Computed values

compound  space group  case  method  remark  result
tetragonal Ge1 La1 Rh1  I4_1md  -  PET-OMAD-S (machine-learned potential)  doubtful: it relaxed to a cell whose proportions differ from the given one's by over 8%  arithmetic mean of the Voigt and Reuss shear moduli 10.23 GPa; E_VRH 29.62 GPa; c11 105.4 GPa; c12 76.57 GPa; c13 106.8 GPa; c33 155.5 GPa
rhombohedral Al1 B1 N2  R3m  (11-20) face, d_slab = 4.3 Å  GGA-PBEsol  -  surface energy per unit area 1.81 J m⁻²
tetragonal Ag1 Pt2 Y5  I4/mcm  point defect V_Pt^{0}, 32-atom supercell  HSEsol  -  DOS near EF (about ±0.4 eV) 0.857 states/eV per atom
Al5 Cu1 Ru4  -  (110) film, ~9 Å thick ({310} of the parent cubic lattice), outermost Ru replaced by Pt  BEEF-vdW  -  WF 4.68 eV
orthorhombic cupric selenate  Pnma  point defect Br_O (1-fold site), 1 of 32 replaced  HISS  -  total spin magnetic moment of the cell 7 μ_B; highest spin magnetic moment among all atomic sites 0.815 μ_B
monoclinic Al1 H6 I1 O4  C2/c  point defect Te_I, 1 of 4 replaced  SOGGA  doubtful: it includes the strain energy of another functional's geometry  substitutional energy 2.74 eV
monoclinic As1 Sb3 Sc6 Se2  C2/m  (010) face, d_slab = 11.8 Å  HSE06  doubtful: it includes the strain energy of another functional's geometry  surface energy per unit area 0.94 J m⁻²
tetragonal Al1 B1 Ga2 N4  P-42m  point defect In_B, 1 of 4 replaced  HSE06  -  substitutional energy 1.40 eV
MoReS4  -  neutral Mo vacancy (site 1 of 2) in a sheet, 36-atom cell, from the pure elements  r2SCAN+SOC  doubtful: it includes the strain energy of another functional's geometry  defect formation enthalpy ΔHf 4.83 eV
monoclinic Al7 Ge1 Ti4  C2  dopant pair: middle  vdW-DF3-opt1  -  DOS near EF (about ±0.4 eV) 0.502 states/eV per atom
triclinic S2 Se2 V1 W1  P1  point defect Vac_Se^{0} (site 2 of 4), 24-atom supercell  LDA  -  DOS near EF (about ±0.4 eV) 0.472 states/eV per atom
NiSb2  Pa-3  (001) surface, 9.3 Å film  r2SCAN+rVV10  -  surface energy per unit area 0.78 J m⁻²
tetragonal Al2 Ta1 Zn1  P4/mmm  point defect Ta_Zn^{0}, 32-atom supercell  BEEF-vdW  -  DOS near EF (about ±0.4 eV) 0.429 states/eV per atom
orthorhombic Al2 Au1 Ti3  Cmmm  (010) face, d_slab = 5.9 Å  GGA-PBEsol  -  surface energy per unit area 1.97 J m⁻²
orthorhombic perovskite CaVO3  -  point defect Na_Ca, 1 of 8 replaced  r²SCAN  doubtful  substitutional energy 2.47 eV
monoclinic Al1 Ga2 Li3 O6  C2/m  -  GW (G0W0@PBEsol)  -  calculated max. energy gap near EF 6.869 eV; calculated energy gap between occupied and unoccupied states 6.869 eV